non-crystalline HfO$_2$ with 6.7 surface OH groups per square nanometer, (cyclopentadienyl)tris(dimethylamido)hafnium adsorbed on a full inhibitor layer of 1-hexyne (bound by BuCCH + OH* → C6H9* + H2O; 5.0 per nm²), less one molecule per cell,, 1.19 nm² of surface per supercell by r2SCAN+rVV10 (remark: one patch of a glass that a learned potential made) -> shortest distance from the molecule's H to an inhibitor's H 2.05 Å, height of the precursor's Hf above the undisturbed layer's top heavy atom 0.7 Å, net Bader charge of the adsorbed molecule 0.01 e
amorphous SiO2 with 4.1 OH per nm², Mo(CO)6 adsorbed on a full inhibitor layer of octylphosphonic acid (bound by OctPO3H2 + OH* → PC8H18O3* + H2O; 4.1 per nm²), 1.45 nm² cell by optB88-vdW//r2SCAN+rVV10 (remark: not checked against measurements; one patch of a glass that a learned potential made; the slab has a lower form) -> molecular adsorption energy (negative if bound) -0.69 eV
pristine TiN(100), MoO2Cl2 adsorbed on a full inhibitor layer of isopropanol (bound by iPrOH → C3H7O* + ½ H2; 5.0 per nm²), less one molecule per cell,, supercell area 1.78 nm², p$_{gas}$ = 10 Pa by transition-state theory on r2SCAN+rVV10 (remark: not checked against measurements; it binds more strongly between the inhibitors; with estimated vibrations) -> log10 of the equilibrium fractional coverage by the intact molecule, ignoring reactions (400 °C) -0.5
bare (110) face of tungsten, tetrakis(dimethylamido)hafnium adsorbed on a full inhibitor layer of diethyl disulfide (bound by Et2S2 → 2 C2H5S*; 2.7 per nm²), supercell area 1.48 nm², p$_{gas}$ = 10 Pa by transition-state theory on r2SCAN+rVV10 (remark: not checked against measurements; with estimated vibrations) -> log10 of the equilibrium fractional coverage by the intact molecule, ignoring reactions (250 °C) -9.1
bare (0001) face of ruthenium, reaction HfCp2Me2 → C12H15Hf* + H* (by C-H scission; HfCp2Me2 = bis(cyclopentadienyl)dimethylhafnium) at a full inhibitor layer of 3-hexyne (bound by hexyne → C6H9* + ½ H2; 3.2 per nm²), less one molecule per cell,, supercell area 1.57 nm², p$_{gas}$ = 10 Pa by transition-state theory on optB88-vdW//r2SCAN+rVV10 (remark: not checked against measurements; with estimated vibrations) -> Arrhenius activation energy of the reaction from the adsorbed state (250 °C) 1.67 eV, log10 of the rate constant of the reaction from the adsorbed state in s⁻¹ (250 °C) -5.5, log10 of the reverse rate constant in s⁻¹ (250 °C) 7.8, log10 of the reaction probability per collision (250 °C) -17.4